Calculated properties

* Al20Ga6Na2NiO41 in Cm: r2SCAN meta-GGA ρ 4.15 g cm⁻³, energy relative to competing phases 15 meV atom⁻¹, atomisation energy per atom 5.95 eV atom⁻¹
* Al2ZrTe4 in P-3m1: r2SCAN+D4 ρ 5.10 g cm⁻³, energy relative to competing phases 129 meV atom⁻¹, N(E_F) 0.20 per eV per atom
* Ni2PtCu2Al5 in R-3m: r2SCAN meta-GGA ρ 7.49 g cm⁻³, energy relative to competing phases 45 meV atom⁻¹, atomisation energy per atom 4.67 eV atom⁻¹, N(E_F) 0.25 per eV per atom
* Hf2SeSi3 in Cmcm: r2SCAN meta-GGA ρ 8.39 g cm⁻³, energy relative to competing phases 9 meV atom⁻¹, atomisation energy per atom 5.73 eV atom⁻¹, N(E_F) 0.17 per eV per atom